DFT results

HfSi3C4 (P3m1) / GFN1-xTB (tight binding) / compression modulus: 162 GPa
Sn3Si5 (P3m1) / GFN1-xTB (tight binding) / compression modulus: 66 GPa
LiMg2Zn intermetallic (Fm-3m), lattice parameters set to LiMg2Hg values / MACE-MPA-0 (machine-learned potential) / compression modulus: 23 GPa
ScTi3N4 (Pm-3m), on the lattice of ScAl3N4 / PET-OMat-S (machine-learned potential) / compression modulus: 324 GPa
rhombohedral Sb (R-3m) / DFT (PBEsol) / compression modulus: 45 GPa; vs lab value: bulk modulus = 42 GPa (trigonal)
In3Te4 (indium telluride) (Fd-3m) / DFT (PBEsol) / compression modulus: 42 GPa
CoPtSi2 (cobalt platinum silicide) (Pmm2) / PET-OMat-S (machine-learned potential) / compression modulus: 191 GPa
TlNbC2 (thallium niobium carbide) (P6_3mc) / MACE-MPA-0+D3(BJ) (machine-learned potential) / compression modulus: 73 GPa